Calculated properties

zinc-blende GaAs (space group F-43m), Ti on Ga's site, net spin 1 μB at charge 0 and 2 μB at charge -1 / HISS (remark: this method missed its lab check) / (0/−) charge transition level above the VBM 1.18 eV / (0/−) charge transition level below the CBM 0.54 eV; vs measured: GaAs (F-43m): defect level above the valence band = 1.29 eV (for Ti, acceptor (-/0), substitutional on cation site)
wurtzite-type GaN with magnesium substituted on 8.33% and zirconium on 8.33% of the cation sites, (0001) film, +2% biaxial strain, one Ga40Mg4Zr4N48 SQS / r2SCAN+rVV10 (remark: not checked against measurements) / lattice constant a 3.297 Å / c-axis lattice parameter 5.123 Å
a-HfO2 with an OH site density of 6.7 sites/nm², reaction [C6H6N]* + MoO2Cl2 → Cl* + [C6H6N]MoO2Cl at a full inhibitor layer of aniline (bound by aniline + OH* → C6H6N* + H2O; 4.2 per nm²), less one molecule per cell,, 1.19 nm² periodic slab model / optB88-vdW//r2SCAN+rVV10 (remark: not checked against measurements; in the adsorbed product the ligand only bridges to the surface; one patch of a glass that a learned potential made) / adsorbed-product state energy with respect to the isolated reactants -0.39 eV
surface step RuH* + H* → Ru* + H2* on a Ru(0001) surface / harmonic transition-state theory on RPBE//rev-vdW-DF2 / log10 of the forward rate constant in s⁻¹ at 200 °C, per site at unit coverages 7.9 / log10 of the forward rate constant in s⁻¹ at 300 °C, per site at unit coverages 9.0 / log10 of the forward rate constant in s⁻¹ at 400 °C, per site at unit coverages 9.8 / lg(k_rev/s⁻¹) at 300 °C, site-normalised, unit coverages 12.5
Cl adatom on amorphous Ta2O5 with 4.7 OH/nm², adsorbate surface density 0.79 × 10¹⁸ m⁻² / r2SCAN+rVV10 (remark: one small patch, and a learned potential made the glass; the surface is metastable, as it has a lower form) / slab deformation energy 2.70 eV / adsorbate-surface interaction energy relative to the deformed fragments -3.66 eV / change in nonlocal dispersion energy on adsorption -0.09 eV / ΔZPVE upon adsorption 0.03 eV / top harmonic vibrational wavenumber of the adsorbate 281 cm⁻¹
ReO2(NH2) + O⁺ + 2e⁻ channel in the electron ionization of gas-phase ReO3(NH2) / PBE0-D3(BJ)//ωB97X-D3(BJ) (remark: not checked against measurements) / thermodynamic threshold (T = 0 K) 19.67 eV
Ge–H oxidation in Ge(SiH3)2(OH)–H (SiGe model cluster) by HO2⁻(aq), multistep oxidation in 1 M etchant with 3 extra explicit solvent waters / LC-ωPBE-D3(BJ)/SMD//B3LYP-D4 (remark: this method missed its lab check) / ΔG(separated reactants → reactant complex) at 25 °C 22.5 kJ mol⁻¹ / relative Gibbs energy of the intermediate adduct (25 °C, separated reactants taken as zero) 19.7 kJ mol⁻¹ / Gibbs free energy change from the free reactants to the second transition state (H–O bond forms as the Ge–H and O–O bonds break) at 25 °C 142.4 kJ mol⁻¹ / Gibbs energy ΔG of the post-reactive complex relative to the reactants at infinite separation (25 °C) -357.1 kJ mol⁻¹
GaP, sodium at the gallium position (Na_Ga), charge state -2 / r2SCAN / onsite force constant Φ_ii of the sodium atom along any direction 5.9 eV/Å²